Simulation summary

RPBE gives the Zn-decorated (001) Σ5 twist GB in BCC Mo (1.01 solute atoms per nm²) (remark: the same calculation in r2SCAN missed its lab check) a lowest segregation energy E_seg,min with respect to the most stable solute site in bulk Mo (negative if bound) of -0.45 eV.